Simulation summary

r²SCAN+rVV10 run on free-standing (-111) slab of monoclinic (P21/c) ZrO2 with 3 cation layers, with 4 H2O taken up on each face per 44 Å² cell (remark: not checked against measurements; some molecules are loosely bound and turn easily; sensitive to the arrangement of H; the k-mesh can miss a band edge) finished: ionisation energy I measured to the upper of the slab's two vacuum levels = 6.61 eV, IE (lower-E_vac face) = 5.69 eV, electron affinity of the surface with the higher vacuum level = 2.23 eV, electron affinity (EA) on the lower-vacuum-level side = 1.31 eV, calculated band gap E_g (counting any surface states) = 4.4 eV
HSE06 on r²SCAN+rVV10 geometries run on isolated slab with 6 metal-atom layers built from bulk ferroelectric Pca21 Hf0.5Zr0.5O2 in the (001) orientation, polar axis c, Hf and Zr in alternate planes, with 2 HCl taken up on each face per 26 Å² cell, faces named by its polarization as cut (remark: not checked against measurements; the film left that phase as it relaxed, and what it became depends on the search; sensitive to the arrangement of H; the k-mesh can miss a band edge) finished: IP of the P+ surface = 8.59 eV, ionisation energy at the polarisation's negative face = 8.59 eV, electron affinity (positive polarization face) = 3.72 eV, depth of the conduction band minimum below the vacuum level of the negative polar face = 3.72 eV, calculated band gap E_g (counting any surface states) = 4.9 eV
r²SCAN+rVV10 run on isolated slab with 6 metal-atom layers built from bulk ferroelectric Pca21 HfO2 in the (001) orientation, polar axis c, with 2 × (F⁻ added on the positive face and O replaced by F on the negative face) per 26 Å² cell, faces named by its polarization as cut (remark: not checked against measurements; the film left that phase as it relaxed, and what it became depends on the search; the k-mesh can miss a band edge) finished: IP of the P+ surface = 7.56 eV, ionisation energy at the polarisation's negative face = 7.56 eV, electron affinity (positive polarization face) = 3.02 eV, depth of the conduction band minimum below the vacuum level of the negative polar face = 3.02 eV, calculated band gap E_g (counting any surface states) = 4.5 eV